Computed values

r2SCAN+D3(BJ) gives TiSn<sub>2</sub>S<sub>3</sub>Se<sub>3</sub> (P3m1, No. 156) (-2.4% biaxial strain in the (0001) plane, other dimensions held) a density of electronic states g(E) within roughly 0.2 eV on either side of the Fermi level of 0.074 states/eV per atom, a ΔE vs. the undeformed cell of 14.40 meV per atom and an average in-plane stress (σ<sub>xx</sub> + σ<sub>yy</sub>)/2 (tensile > 0) of -4.228 GPa.